Simulation summary

LAK on r2SCAN geometries predicts that an In atom (neighbours O at 2.06, 2.11, 2.11, 2.20 and 2.23 Å; nearest metal Ga at 3.02 Å; 2.31 Å from the defect) at an O vacancy (charge +1; the missing O was bonded to 2 In and 1 Ga; nearest metals Ga at 1.7 Å, In at 2.3 Å, In at 2.3 Å, Ga at 3.3 Å and Zn at 3.3 Å) in low-density amorphous InGaZnO4 (4.75 g/cm³) (remark: not checked against measurements; a learned potential made the glass; the isotropic part lacks core polarization; this form is never the stable one in HSE06) has a Fermi contact term for ¹¹⁵In of 203 MHz, a ¹¹⁵In HFCC (smallest-magnitude principal component) of 199 MHz, an intermediate-magnitude principal value of the ¹¹⁵In hyperfine tensor of 201 MHz and a principal value of A(¹¹⁵In) with the largest magnitude of 210 MHz.